formula	symmetry	method	remark	bulk modulus B<sub>0</sub> [GPa]
Ca<sub>3</sub>PdGa<sub>3</sub>Ge<sub>2</sub>	#189	MACE-MPA-0 (machine-learned potential)	-	53
MgHf<sub>2</sub>Ni<sub>2</sub>	#127	MACE-MPA-0 (machine-learned potential)	-	118
Sc5Zn4Al	P4/mmm	GGA-PBEsol	-	83
Ca<sub>2</sub>Mg<sub>3</sub>Ag	#194	GGA-PBEsol	-	36
fluorite-type neptunium dihydride	-	GGA-PBEsol	not the ground state	79
ordered In<sub>0.6</sub>Al<sub>0.4</sub>As<sub>0.8</sub>Sb<sub>0.2</sub>	#44	GGA-PBEsol	-	58
ordered In<sub>0.25</sub>Al<sub>0.5</sub>Ga<sub>0.25</sub>P<sub>0.5</sub>Sb<sub>0.5</sub>	#1	GGA-PBEsol	-	64
Ta4C2SbAs	P-6m2	SevenNet-0 (machine-learned potential)	-	182